DFT results

With DFT (r2SCAN), we obtain for U2PaNa3S6 in C2/m a partial DOS of Pa 6d states at EF per eV and Pa atom of 0.11, a partial DOS of Pa 5f states at EF per eV and Pa atom of 1.61, a partial DOS of U 6d states at EF per eV and U atom of 0.33, a partial DOS of U 5f states at EF per eV and U atom of 0.42 and a partial DOS of S 3p states at EF per eV and S atom of 0.041.
Calculations on C14H9ClN2O2S in P-1 with r2SCAN+rVV10 yield an elastic modulus c44 of 6.4 GPa, an elastic modulus c55 of 11.6 GPa, an elastic modulus c66 of 3.7 GPa, an elastic modulus c14 of -1.6 GPa, an elastic modulus c15 of -0.2 GPa and an elastic modulus c16 of 1.4 GPa.
With DFT (r2SCAN), we obtain for GaZn5 in Amm2 a mean Bader charge on zinc atoms of 0.02 e and a mean Bader charge on gallium atoms of -0.10 e.
Calculations on K2PF8 in C2/m with DFT (r2SCAN) yield a spacing between the uppermost valence band and the next one of like spin of 0.26 eV and an energy distance to the opposite-spin VBM of 0.48 eV.
With DFT (r2SCAN), we obtain for TaSc2LiN4 in Fmm2 a 3d-projected electron count per Sc site in the occupied bands of 1.4, a centre of gravity of the occupied Sc 3d states with respect to the top of the valence band of -2.99 eV, a 5d-projected electron count per Ta site in the occupied bands of 2.7, a centre of gravity of the occupied Ta 5d states with respect to the top of the valence band of -3.76 eV, a 2p-projected electron count per N site in the occupied bands of 4.3 and a centre of gravity of the occupied N 2p states with respect to the top of the valence band of -2.81 eV.
Calculations on Ni4PtIn in F-43m with r2SCAN with spin–orbit coupling yield an orbital moment of Ni for a-axis magnetisation of 0.024 μB and an orbital moment of Pt for a-axis magnetisation of 0.035 μB.
Calculations on CdAu5Li2 in I4/mmm with DFT (r2SCAN) yield an interband contribution to ε2 at 3 eV of 6.5 and an interband contribution to ε2 at 5 eV of 4.3.
Calculations on TaLaN2 in Pnma with DFT (r2SCAN) yield an electric field gradient (EFG) Vzz at lanthanum nuclei of -10.8 ×10²¹ V/m², a quadrupole asymmetry parameter for lanthanum of 0.14, a magnitude of the La quadrupole coupling constant of 53.7 MHz, a frequency of the uppermost La NQR line of 11.5 MHz, an electric field gradient (EFG) Vzz at tantalum nuclei of 16.1 ×10²¹ V/m² and a quadrupole asymmetry parameter for tantalum of 0.08.
Calculations on Cs2AgP in Cmcm with r2SCAN+rVV10 yield a bulk modulus B of 22 GPa.
Experimentally, FeNb2O6 (Pbcn) has an optical gap of 2.08 eV (columbite, Fe2+ to Nb5+ charge-transfer transition). With hybrid DFT (HSE06), we obtain for columbite-(Fe) (ferrous niobate) a computed smallest direct band-gap energy Eg,dir of 2.37 eV.
Calculations on ScAu2Sn in Cmcm with DFT (r2SCAN) yield a 5p-projected electron count per Sn site in the occupied bands of 3.0 and an EF-referenced center of mass of the occupied Sn 5p partial DOS of -3.52 eV.
With r2SCAN+rVV10, we obtain for C13H6F5N in P-1 an electron effective mass along an axis tilted 5 degrees from [011] of 0.75 m0, an electron effective mass along an axis tilted 14 degrees from [01−1] of 1.9 m0 and an electron effective mass m* along a direction tilted 3° from the reciprocal axis a* of 6.8 m0.
With DFT (r2SCAN), we obtain for HfPdF6 in P-31c a me* (DOS) of 38 m0, an effective density of states in the conduction band at 300 K of 5.9e+21 cm^-3, an energy of the next same-spin conduction band above the lowest conduction band of 0.00 eV, a valence-band hole effective mass of 29 m0, a valence band DOS mass of 19 m0 and an effective DOS Nv (T = 300 K) of 2.1e+21 cm^-3.
With DFT (r2SCAN), we obtain for AlIn6Mg5 in Immm an elastic modulus c11 of 73.8 GPa, an elastic modulus c12 of 33.3 GPa, an elastic modulus c13 of 36.3 GPa, an elastic modulus c22 of 77.3 GPa, an elastic modulus c23 of 32.8 GPa and an elastic modulus c33 of 76.1 GPa.
Calculations on Ni2ScGeO6 in P1 with r2SCAN+U yield an elastic modulus c11 of 335 GPa, an elastic modulus c12 of 159 GPa, an elastic modulus c13 of 136 GPa, an elastic modulus c22 of 334 GPa, an elastic modulus c23 of 135 GPa and an elastic modulus c33 of 319 GPa.
Calculations on Ca6ZnAl in I4/mmm with DFT (r2SCAN) yield an interband contribution to ε2 at 0.5 eV of 78, an interband contribution to ε2 at 0.75 eV of 35, an interband contribution to ε2 at 1 eV of 26, an interband contribution to ε2 at 1.25 eV of 20, an interband contribution to ε2 at 1.5 eV of 11 and an interband contribution to ε2 at 2 eV of 4.8.
With DFT (r2SCAN), we obtain for Ag3LiCs2F12 in R-3 a mean Bader charge on cesium atoms of 0.95 e, a mean Bader charge on lithium atoms of 0.93 e, a mean Bader charge on silver atoms of 1.53 e and a mean Bader charge on fluorine atoms of -0.62 e.
Calculations on Rh4Sc5La in P4/mmm with DFT (r2SCAN) yield a real part of the dielectric constant at a wavelength of 633 nm of -4.5 and an imaginary part of the dielectric function at 633 nm of 14.
Calculations on Cu3Pd2Sr in P6/mmm with DFT (r2SCAN) yield a 4d-projected electron count per Pd site in the occupied bands of 9.6, an EF-referenced center of mass of the occupied Pd 4d partial DOS of -2.73 eV, a 3d-projected electron count per Cu site in the occupied bands of 9.8 and an EF-referenced center of mass of the occupied Cu 3d partial DOS of -2.56 eV.
With DFT (r2SCAN), we obtain for Ag2Pt3 in I4/mmm an atomic volume of 16 Å3/atom.
Calculations on RhThAs in P63mc with DFT (r2SCAN) yield a formation enthalpy of -1.3 eV per atom.
Calculations on AlPd4MgSc2 in P4/mmm with DFT (r2SCAN) yield a closest Pd–Al contact distance of 2.74 angstrom, a closest Sc–Pd contact distance of 2.74 angstrom and a closest Mg–Pd contact distance of 2.80 angstrom.
Calculations on ZrSm3Cs3S8 in R-3m with r2SCAN+rVV10 shifted to the HSE06 gap yield a no(589 nm) of 2.41 and a refractive index for 589 nm light polarised parallel to the c-axis of 2.24.
Calculations on C12H26Cl2N6O12Pd in P-1 with r2SCAN+rVV10 yield a 2p-projected electron count per C site in the occupied bands of 2.8, a centre of gravity of the occupied C 2p states with respect to the top of the valence band of -5.35 eV, a 2p-projected electron count per O site in the occupied bands of 4.6, a centre of gravity of the occupied O 2p states with respect to the top of the valence band of -3.62 eV, a 3p-projected electron count per Cl site in the occupied bands of 1.4 and a centre of gravity of the occupied Cl 3p states with respect to the top of the valence band of -7.89 eV.